First-principles data

## L12 TiPt3 (space group Pm-3m), Co substituting for Ti, 1 in 8
LDA (VWN) results
remark: doubtful
electronic density of states near the Fermi level (within about 0.4 eV): 0.641 states/eV per atom

## Al5 Ga1 N4 P2 (space group Cm, No. 8), Si substituting for P (site 2 of 2), 1 in 8
AK13 results
remark: doubtful
net spin magnetization integrated over the cell: 1 Bohr magnetons

## zinc-blende beryllium polonide(110) slab, 12.3 Å film
r²SCAN results
surface energy: 0.3 J/m2

## Br1 Cl1 Fr1 H1 (space group Pm, No. 6), neutral Br vacancy, 32-atom cell
r²SCAN results
computed maximum gap around the Fermi energy: 2.691 eV
computed gap between the highest occupied and lowest unoccupied levels: 2.691 eV

## Mg1 Y1 Zn4 (space group P6/mmm, No. 191), neutral Mg self-interstitial, 36-atom cell, from the pure elements
r²SCAN results
formation enthalpy: 1.2 eV

## Cu3 Ni1 Pt2 (space group C2/m, No. 12)
r²SCAN results
cell volume per atom: 13 Å3/atom

## Ir3 Y5 (space group Cc, No. 9), neutral Ir vacancy (10-fold site), 32-atom cell
HSE12 results
electronic density of states near the Fermi level (within about 0.4 eV): 0.537 states/eV per atom

## In1 Sb1 Te2(10-10) slab (space group R-3m, No. 166), 5.1 Å film
HISS results
remark: doubtful
work function: 4.6 eV

## TiNbSn4 (space group I4/mcm)
r²SCAN results
electronic density of states near the Fermi level (within about 0.4 eV): 0.565 states/eV per atom

## Co2AgCu (space group I4/mmm), (100) surface, 3.6 Å film
r²SCAN results
avg. NN distance rNN: 2.397 angstrom
film thickness (nucleus to nucleus): 2.719 angstrom
separation of the closest pair of atoms: 2.251 angstrom

## N15 O1 Pd8 (space group P1, No. 1), middle pair
r²SCAN results
computed gap between the highest occupied and lowest unoccupied levels: 0.000 eV

## Ag2 Al1(100) slab (space group C2/m, No. 12), 19.8 Å film
r2SCAN+rVV10 results
remark: doubtful: it includes the strain energy of another functional's geometry
surface energy: 1.3 J/m2